When Ca3SnSe4 (Pm-3m) is calculated with r²SCAN+rVV10, the net magnetization is 0.00 μ_B/atom. We ran r²SCAN+rVV10 on chalcopyrite ZnGeSb2 (I-42d) and found that its net magnetization is 0.00 μ_B/atom. When CaTh3As4 (P4/mmm) is calculated with r2SCAN, the net magnetization is 0.00 μ_B/atom. When BaTlSn4 (P6/mmm) is calculated with r2SCAN, the net magnetization is 0.00 μ_B/atom. We ran r2SCAN on PmCuOSe (P4/nmm) (remark: 4f moments left out) and found that its net magnetization is 0.00 μ_B/atom. When PbBeGeO4 (I-4) is calculated with PBEsol, the net magnetization is 0.00 μ_B/atom. When MgTa3H8 (Pm-3m) is calculated with r2SCAN, the net magnetization is 0.00 μ_B/atom. We ran r²SCAN+rVV10 on AgFeSe2 (P-4m2) and found that its net magnetization is 0.00 μ_B/atom. When Pt3O6(NO2)(NO3) (P312) is calculated with r²SCAN+D4, the net magnetization is 0.00 μ_B/atom. When Na3NbO4 (C2/m) is calculated with r2SCAN, the net magnetization is 0.00 μ_B/atom. We ran r²SCAN+rVV10 on MoO3 (Cc) and found that its net magnetization is 0.00 μ_B/atom. When ScCoGeH (P4/nmm) is calculated with r2SCAN, the net magnetization is 0.00 μ_B/atom. When double perovskite Ca2MgWO6 is calculated with r2SCAN, the net magnetization is 0.00 μ_B/atom. We ran r²SCAN+rVV10 on ZnI2 (C222) and found that its net magnetization is 0.00 μ_B/atom. We ran r²SCAN+rVV10 on TiTa6W (Pm-3) and found that its net magnetization is 0.00 μ_B/atom. When MgPd3H (Pm-3m) is calculated with r2SCAN, the net magnetization is 0.00 μ_B/atom. When ScIrGe (Ima2) is calculated with r2SCAN, the net magnetization is 0.00 μ_B/atom. We ran r2SCAN on 1T-TaSe2 (P-3m1) and found that its net magnetization is 0.00 μ_B/atom. When NaSr4 (P63/mmc) is calculated with r2SCAN, the net magnetization is 0.00 μ_B/atom. We ran r2SCAN on Sr2Au3Hg (P-6m2) and found that its net magnetization is 0.00 μ_B/atom. When CaCrB4 (Cmmm) is calculated with r2SCAN, the net magnetization is 0.00 μ_B/atom. We ran r2SCAN on Mg2Ir5BeB2 (P4/mbm) and found that its net magnetization is 0.00 μ_B/atom. We ran r²SCAN+rVV10 on K2CuTaSe4 (Fddd) and found that its net magnetization is 0.00 μ_B/atom. We ran r2SCAN on HoH2 (Fm-3m) (remark: 4f moments left out) and found that its net magnetization is 0.00 μ_B/atom.